compound & symmetry & case & theory & remark & density of states within about 0.4 eV of the Fermi energy [states/eV per atom] \\
\hline
hexagonal Hf$_{4}$C$_{2}$SbAs & P-6m2, no. 187 & $\mathrm{Zr_{Hf}}$ defect (site 1 of 2), 1 in 16 & WC & - & 0.434 \\
Hf5ZrC4N2 & P3m1 & Cl substituting for C (site 1 of 4), 1 in 16 & HISS & - & 0.147 \\
cubic In$_{4}$Au$_{3}$ & I-43d, no. 220 & $\mathrm{Ag_{Au}}$ defect, 1 in 12 & HISS & doubtful & 0.233 \\
cubic ZnCuNiTa & F-43m, no. 216 & $\mathrm{Al_{Zn}}$ defect, 1 in 8 & r2SCAN+rVV10 & - & 0.366 \\
TaNb2WS8 & Pmm2 & Br substituting for S (next to 1 Nb and 2 Ta), 1 in 16 & HSE06+D3(BJ) & - & 0.292 \\
monoclinic V$_{5}$Se$_{2}$S$_{2}$ & C2/m, no. 12 & $\mathrm{v_{V}}^{0}$ defect (next to 2 S, 2 Se and 8 V), 27-atom cell & GGA-PBEsol & - & 0.732 \\
K3HfNb2O9 & P-3m1 & neutral K vacancy (site 1 of 2), 30-atom cell & GGA-PBEsol & - & 0.468 \\
orthorhombic SnGe$_{5}$ & Pmm2, no. 25 & - & r2SCAN+SOC & - & 0.038 \\
monoclinic ordered Hf$_{0.25}$Ti$_{0.75}$N & C2/m, no. 12 & $\mathrm{Zr_{Ti}}$ defect (site 2 of 3), 1 in 18 & r2SCAN+D3(BJ)-ATM & - & 0.400 \\
hexagonal Ir$_{6}$SrSiAs$_{3}$ & P-6m2, no. 187 & $\mathrm{Ir_{As}}^{0}$ defect, 33-atom cell & GGA-PBEsol & - & 0.516 \\
cubic Al$_{2}$Mo$_{3}$C & P4$_{1}$32, no. 213 & $\mathrm{P_{C}}$ defect, 1 in 4 & r²SCAN & - & 0.636 \\
D022 tantalum trialuminide & - & - & TM & - & 0.185 \\
tetragonal VNb$_{8}$ & I4/mmm, no. 139 & $\mathrm{W_{Nb}}$ defect (14-fold site), 12.5% W & r²SCAN & - & 1.255 \\
monoclinic Pt$_{2}$IrS$_{6}$ & C2/m, no. 12 & $\mathrm{V_{Pt}}^{0}$ defect, 27-atom cell & DFT-LDA & - & 0.424 \\
monoclinic ordered NbMo$_{0.5}$W$_{0.5}$Se$_{4}$ & Pm, no. 6 & - & rMGGAC & - & 0.385 \\
monoclinic La$_{6}$SiP$_{2}$Se$_{3}$ & C2/m, no. 12 & - & DFT-LDA & - & 0.323 \\
rhombohedral InScSe$_{2}$ & R3m, no. 160 & $\mathrm{As_{Se}}$ defect (site 1 of 2), 1 in 26 & GGA-PBEsol & - & 0.091 \\
orthorhombic CoHf$_{3}$ & Cmcm, no. 63 & $\mathrm{V_{Hf}}^{0}$ defect (15-fold site), 24-atom cell & HSE & - & 0.786 \\
rhombohedral Cu$_{4}$BaP$_{2}$ & R-3m, no. 166 & - & r²SCAN & - & 0.241 \\
rhombohedral GeSc$_{2}$Te$_{4}$ & R3m, no. 160 & - & r2SCAN+rVV10 & - & 0.200 \\
cubic ZnSr$_{3}$N & Pm-3m, no. 221 & $\mathrm{V_{Zn}}^{0}$ defect, 35-atom cell & HISS & - & 0.551 \\
hexagonal Al$_{2}$Cu$_{3}$Y & P6/mmm, no. 191 & $\mathrm{Y_{Al}}^{0}$ defect, 54-atom cell & r2SCAN+SOC & - & 0.400 \\
tetragonal TiHf$_{2}$Si$_{2}$ & P4/mbm, no. 127 & $\mathrm{V_{Ti}}^{0}$ defect, 30-atom cell & r²SCAN & - & 0.685 \\
MgNi2Si2 & I4/mmm & Ge substituting for Si, 1 in 10 & HSEsol & - & 0.376 \\